Simulation summary

transition-state theory with Eckart tunneling on ωB97M-V//ωB97X-D3(BJ) run on reaction ZrCl4(g) + SiH4(g) → Zr(SiH3)Cl3(g) + HCl(g) (remark: not checked against measurements) finished: log10(k∞/k_coll) at 100 °C = -31.2, log10(k∞/k_coll) at 200 °C = -25.2, log10(k∞/k_coll) at 300 °C = -21.2, log10(k∞/k_coll) at 400 °C = -18.4
transition-state theory with Eckart tunneling on ωB97M-V//ωB97X-D3(BJ) run on CoCl2 + SiH3 → CoCl + SiH3Cl (abstraction, gas phase) (remark: not checked against measurements; in ωB97M-V at 300 °C it's limited by collisions, so only an upper bound; part of the path wasn't followed, so the barrier may be higher; overstated, as the saddle lies below the reactants) finished: log10(k∞/k_coll) at 100 °C = 0.0, log10(k∞/k_coll) at 200 °C = 0.0, log10(k∞/k_coll) at 300 °C = 0.0, log10(k∞/k_coll) at 400 °C = 0.0
transition-state theory on rev-vdW-DF2//r²SCAN+rVV10 run on clean (111) facet of Cu, reaction C5HF6O2* + H2O → Hhfac + OH* at a full inhibitor layer of hexafluoroacetylacetone (enol) (bound by Hhfac → C5HO2F6* + ½ H2; 2.7 per nm²), 1.48 nm² surface unit cell, gas-phase pressure of 10 Pa (remark: r2SCAN+rVV10 missed its lab check on layers' densities and losses) finished: log10 of the reaction probability per impingement at T = 250 °C = -10.0
transition-state theory with Eckart tunneling on ωB97M-V//ωB97X-D3(BJ) run on NbF5 + HI → NbF4I + HF (gas-phase protonolysis) (remark: this method missed its lab check on rates) finished: log10(k∞/k_coll) at 100 °C = -10.2, log10(k∞/k_coll) at 200 °C = -8.8, log10(k∞/k_coll) at 300 °C = -7.8, log10(k∞/k_coll) at 400 °C = -7.2
transition-state theory with Eckart tunneling on ωB97M-V//ωB97X-D3(BJ) run on addition channel of the gas-phase WOF4 + HCl reaction leading to W(OH)ClF4 (remark: not checked against measurements; may be far slower at low pressure) finished: log10(k∞/k_coll) at 100 °C = -15.5, log10(k∞/k_coll) at 200 °C = -13.1, log10(k∞/k_coll) at 300 °C = -11.5, log10(k∞/k_coll) at 400 °C = -10.3
transition-state theory with Eckart tunneling on ωB97M-V//ωB97X-D3(BJ) run on the gas-phase addition CrO2Cl2 + H2O → CrO(OH)2Cl2 (remark: not checked against measurements; may be far slower at low pressure) finished: log10(k∞/k_coll) at 100 °C = -24.0, log10(k∞/k_coll) at 200 °C = -20.0, log10(k∞/k_coll) at 300 °C = -17.3, log10(k∞/k_coll) at 400 °C = -15.4
transition-state theory on HSE06-D3(BJ)//r²SCAN+rVV10 run on a-InGaZnO4 (6.9 OH/nm²), reaction O-H* + Ru(EtCp)2 → O-Ru(EtCp)* + EtCpH (Ru(EtCp)2 = bis(ethylcyclopentadienyl)ruthenium) at a full inhibitor layer of (dimethylamino)trimethylsilane (bound by SiMe3(NMe2) + H* → SiC3H9* + C2H7N; 3.4 per nm²), 1.16 nm² surface unit cell, gas-phase pressure of 10 Pa (remark: not checked against measurements; from a constrained structure, not a true saddle; one patch of a glass that a learned potential made; the slab has a lower form; with estimated vibrations) finished: log10 of the reaction probability per impingement at T = 250 °C = -50.9
transition-state theory with Eckart tunneling on ωB97M-V//ωB97X-D3(BJ) run on reaction NbBr5(g) + SiH4(g) → Nb(SiH3)Br4(g) + HBr(g) (remark: not checked against measurements) finished: log10(k∞/k_coll) at 100 °C = -19.5, log10(k∞/k_coll) at 200 °C = -16.2, log10(k∞/k_coll) at 300 °C = -14.0, log10(k∞/k_coll) at 400 °C = -12.4
transition-state theory on r²SCAN+rVV10 run on bare TiN(100) surface, reaction Ru(chd)(CO)3 → Ru(chd)(CO)2* + CO* (Ru(chd)(CO)3 = tricarbonyl(1,3-cyclohexadiene)ruthenium) at a full inhibitor layer of acetic acid (bound by AcOH → C2H3O2* + ½ H2; 5.6 per nm²), 1.78 nm² surface unit cell, gas-phase pressure of 10 Pa (remark: not checked against measurements; from a constrained structure, not a true saddle; with estimated vibrations) finished: log10 of the reaction probability per impingement at T = 250 °C = -37.4
transition-state theory on r²SCAN+rVV10 run on amorphous Al2O3 with 7.2 OH per nm², reaction O-H* + Hf(NMe2)4 → O-Hf(NMe2)3* + HNMe2 (Hf(NMe2)4 = tetrakis(dimethylamido)hafnium) at a full inhibitor layer of bis(dimethylamino)dimethylsilane (bound by SiMe2(NMe2)2 + H* → SiC4H12N* + C2H7N; 1.8 per nm²), less one molecule per cell,, 1.11 nm² cell, gas at 10 Pa (remark: not checked against measurements; one patch of a glass that a learned potential made; the slab has a lower form; with estimated vibrations) finished: log10 of the reaction probability per impingement at T = 250 °C = 0.0
transition-state theory on ωB97M-V//r²SCAN+rVV10 run on amorphous Si3N4 with 4.3 NH2 and 4.3 NH per 100 Å² of surface, reaction N-H* + SiCl4 → N-SiCl3* + HCl, 1.16 nm² surface unit cell, gas-phase pressure of 10 Pa (remark: r2SCAN+rVV10 missed its lab check on sticking probabilities; its edge-sharing tetrahedra may be unusually reactive; one patch of a glass that a learned potential made; the slab has a lower form) finished: log10 of the reaction probability per impingement at T = 250 °C = -1.5
transition-state theory with Eckart tunneling on ωB97M-V//ωB97X-D3(BJ) run on gas-phase reaction Mo(CO)5 + HOSiH2OSiH2OH → MoH(OSiH2OSiH2OH)(CO)5, second reactant: a molecular model of a pair of neighbouring silanols; surface modeled: silica (remark: not checked against measurements; a proton relay through the neighboring OH wasn't searched, and can be far lower) finished: log10(k∞/k_coll) at 100 °C = -15.1, log10(k∞/k_coll) at 200 °C = -13.3, log10(k∞/k_coll) at 300 °C = -12.0, log10(k∞/k_coll) at 400 °C = -11.2
transition-state theory with Eckart tunneling on ωB97M-V//ωB97X-D3(BJ) run on gas-phase protolysis Ru(CH3)Cp(CO)2 + HCl → RuCpCl(CO)2 + CH4 (remark: this method missed its lab check on rates; one step's saddle wasn't found in DFT) finished: log10(k∞/k_coll) at 100 °C = -15.2, log10(k∞/k_coll) at 200 °C = -12.8, log10(k∞/k_coll) at 300 °C = -11.3, log10(k∞/k_coll) at 400 °C = -10.1
transition-state theory with Eckart tunneling on ωB97M-V//ωB97X-D3(BJ) run on gas-phase ligand exchange Nb((CH3)3CN)(N(CH3)2)3 + AlH3 → NbH((CH3)3CN)(N(CH3)2)2 + AlH2(N(CH3)2) (remark: not checked against measurements; in ωB97M-V at 300 °C it's limited by collisions, so only an upper bound; overstated, as the saddle lies below the reactants; the pair may be trapped as a complex) finished: log10(k∞/k_coll) at 100 °C = 0.0, log10(k∞/k_coll) at 200 °C = 0.0, log10(k∞/k_coll) at 300 °C = 0.0, log10(k∞/k_coll) at 400 °C = 0.0
transition-state theory with Eckart tunneling on ωB97M-V//ωB97X-D3(BJ) run on gas-phase oxidative addition of CH3CH2I to RhCl(PF3) to form Rh(C2H5)ClI(PF3) (remark: this method missed its lab check on rates; needs a change of spin, so may be far slower; overstated, as the saddle lies below the reactants; may be far slower at low pressure; backside and radical paths weren't searched) finished: base-10 logarithm of the high-pressure-limit probability of reaction per collision on the singlet potential energy surface at 100 °C = -2.0, base-10 logarithm of the high-pressure-limit probability of reaction per collision on the singlet potential energy surface at 200 °C = -2.9, base-10 logarithm of the high-pressure-limit probability of reaction per collision on the singlet potential energy surface at 300 °C = -3.5, base-10 logarithm of the high-pressure-limit probability of reaction per collision on the singlet potential energy surface at 400 °C = -3.9
transition-state theory with Eckart tunneling on ωB97M-V//ωB97X-D3(BJ) run on gas-phase protolysis Ru(CH3)Cp(CO)2 + HI → RuCpI(CO)2 + CH4 (remark: this method missed its lab check on rates) finished: log10(k∞/k_coll) at 100 °C = -13.1, log10(k∞/k_coll) at 200 °C = -11.3, log10(k∞/k_coll) at 300 °C = -10.0, log10(k∞/k_coll) at 400 °C = -9.1
transition-state theory on optB88-vdW//r²SCAN+rVV10 run on bare W(110), reaction Mo(C6H6)2 → C12H11Mo* + H* (by C-H scission) at a full inhibitor layer of aniline (bound by aniline → C6H6N* + ½ H2; 2.0 per nm²), 1.48 nm² cell, gas at 10 Pa (remark: not checked against measurements; a spectator ligand has slipped on or left its metal; a structure isn't fully relaxed; an unconfirmed saddle; other bonds change too; with estimated vibrations) finished: log10 of the reaction probability per impingement at T = 250 °C = -8.0
transition-state theory with Eckart tunneling on ωB97M-V//ωB97X-D3(BJ) run on PtCl2(CO)2 + HCOOH → Pt(HCOO)Cl(CO)2 + HCl (gas-phase protonolysis) (remark: this method missed its lab check on rates) finished: log10(k∞/k_coll) at 100 °C = -11.1, log10(k∞/k_coll) at 200 °C = -10.0, log10(k∞/k_coll) at 300 °C = -9.2, log10(k∞/k_coll) at 400 °C = -8.7
transition-state theory with Eckart tunneling on ωB97M-V//ωB97X-D3(BJ) run on gas-phase reaction Si(CH3)2(N(CH3)2)2 + Si(OCH3)(OSiH3)3 → Si(CH3)2(N(CH3)2)(OSi(OSiH3)3) + N(CH3)3, second reactant: a molecular model of a methoxy group; surface modeled: silica (remark: not checked against measurements) finished: log10(k∞/k_coll) at 100 °C = -45.7, log10(k∞/k_coll) at 200 °C = -37.9, log10(k∞/k_coll) at 300 °C = -32.7, log10(k∞/k_coll) at 400 °C = -29.1
transition-state theory on ωB97M-V//r²SCAN+rVV10 run on a-HfO2 (6.7 OH/nm²), reaction C5H7O2* + H2 → Hacac + H* at a full inhibitor layer of acetylacetone (enol) (bound by Hacac + OH* → C5H7O2* + H2O; 3.3 per nm²), 1.19 nm² surface unit cell, gas-phase pressure of 10 Pa (remark: r2SCAN+rVV10 missed its lab check on layers' densities and losses; a lower path may exist; no saddle was found; one patch of a glass that a learned potential made) finished: log10 of the reaction probability per impingement at T = 250 °C = -22.1
transition-state theory with Eckart tunneling on ωB97M-V//ωB97X-D3(BJ) run on the gas-phase ligand exchange MoOCl3 + BH3 → MoH(O)Cl2 + BH2Cl (remark: not checked against measurements; in ωB97M-V at 300 °C it's limited by collisions, so only an upper bound; overstated, as the saddle lies below the reactants) finished: log10(k∞/k_coll) at 100 °C = 0.0, log10(k∞/k_coll) at 200 °C = 0.0, log10(k∞/k_coll) at 300 °C = -0.3, log10(k∞/k_coll) at 400 °C = -0.8
transition-state theory with Eckart tunneling on ωB97M-V//ωB97X-D3(BJ) run on gas-phase reaction WCl5 + SiH(OSiH3)3 → WHCl4 + SiCl(OSiH3)3, second reactant: a molecular model of a hydride; surface modeled: silica (remark: not checked against measurements; strong spin-orbit coupling is left out) finished: log10(k∞/k_coll) at 100 °C = -12.0, log10(k∞/k_coll) at 200 °C = -10.8, log10(k∞/k_coll) at 300 °C = -10.0, log10(k∞/k_coll) at 400 °C = -9.4
transition-state theory with Eckart tunneling on ωB97M-V//ωB97X-D3(BJ) run on gas-phase oxidative addition of CH3OH to RhCl(CO)2 to form RhH(CH3O)Cl(CO)2 (remark: this method missed its lab check on rates; may be far slower at low pressure) finished: log10(k∞/k_coll) at 100 °C = -16.2, log10(k∞/k_coll) at 200 °C = -14.0, log10(k∞/k_coll) at 300 °C = -12.5, log10(k∞/k_coll) at 400 °C = -11.4
transition-state theory with Eckart tunneling on ωB97M-V//ωB97X-D3(BJ) run on gas-phase reaction Si(CH3)3(OCH3) + Si(OOH)(OSiH3)3 → Si(CH3)3(OOSi(OSiH3)3) + CH3OH, second reactant: a molecular model of a hydroperoxide; surface modeled: silica (remark: not checked against measurements) finished: log10(k∞/k_coll) at 100 °C = -19.6, log10(k∞/k_coll) at 200 °C = -17.3, log10(k∞/k_coll) at 300 °C = -15.7, log10(k∞/k_coll) at 400 °C = -14.6